Computed values

When a neutral vacancy on the Ag sublattice (V(Ag)) in TaCo4Ag (F-43m, #216) (24 atoms per supercell) is calculated with r2SCAN meta-GGA, the density of states within about 0.4 eV of the Fermi level is 0.954 states/eV per atom, the spin polarisation near the Fermi level is -52.28 %, the net spin moment of the cell is 22.86 μB and the largest spin moment on one atom is 1.750 μB. We ran DFT-LDA on Ti2Rh5Si (Pbam) and found that its density of states within about 0.4 eV of the Fermi level is 0.424 states/eV per atom. We ran HSE06 hybrid DFT on a neutral Zr interstitial in ZrP (R3m) (28-atom cell) and found that its density of states within about 0.4 eV of the Fermi level is 0.252 states/eV per atom. When neutral N at an interstitial site (N(i)) in La2ScTe2S2 (I4/mmm, #139) (35 atoms per supercell) is calculated with r2SCAN meta-GGA, the density of states within about 0.4 eV of the Fermi level is 0.442 states/eV per atom. We ran DFT (PBEsol) on a Si-for-As substitution (Si(As)) in ScZr2As (Cmcm, #63) (substitution level 1/6) and found that its density of states within about 0.4 eV of the Fermi level is 0.888 states/eV per atom. We ran HSE06 hybrid DFT on Y2Ir2O7 (Fd-3m) and found that its density of states within about 0.4 eV of the Fermi level is 0.342 states/eV per atom. When Tl substituting for In (site 2 of 4) in RhIn5 (Pmma) (1 in 20) is calculated with r2SCAN meta-GGA, the density of states within about 0.4 eV of the Fermi level is 0.340 states/eV per atom. When iridium monoboride (IrB) (Cmcm, #63) is calculated with BEEF-vdW, the density of states within about 0.4 eV of the Fermi level is 0.134 states/eV per atom. We ran vdW-DF-C09 on Sc2IrCo (Fm-3m) and found that its density of states within about 0.4 eV of the Fermi level is 0.429 states/eV per atom, its spin polarisation near the Fermi level is 11.22 % and its largest spin moment on one atom is 0.436 μB. We ran HISS on a neutral Au vacancy (site 4 of 4) in Pd2Au8Al (P-1) (33-atom cell) and found that its density of states within about 0.4 eV of the Fermi level is 0.264 states/eV per atom. We ran OFR2 on TiNiAg (I4mm, #107) and found that its density of states within about 0.4 eV of the Fermi level is 0.469 states/eV per atom. When Ta2Mn3Ge (R-3m, #166) is calculated with r2SCAN meta-GGA, the density of states within about 0.4 eV of the Fermi level is 0.714 states/eV per atom, the spin polarisation near the Fermi level is 5.95 % and the largest spin moment on one atom is 2.051 μB. When a Zn-for-Al substitution (Zn(Al)) in BaPd2Al (R-3m, #166) (substitution level 1/8) is calculated with DFT (PBEsol), the density of states within about 0.4 eV of the Fermi level is 0.438 states/eV per atom. When a Re-for-Mn substitution (Re(Mn)) in manganese aluminum boride (Mn2AlB2) (P4/mbm, #127) (substitution level 1/12) is calculated with DFT (PBEsol), the density of states within about 0.4 eV of the Fermi level is 0.553 states/eV per atom, the spin polarisation near the Fermi level is 32.00 %, the net spin moment of the cell is 5.283 μB and the largest spin moment on one atom is 0.569 μB. When As2SO (P-1, #2) is calculated with optB88-vdW, the density of states within about 0.4 eV of the Fermi level is 0.172 states/eV per atom. We ran r2SCAN meta-GGA on NiSO (P4/nmm) and found that its density of states within about 0.4 eV of the Fermi level is 0.748 states/eV per atom.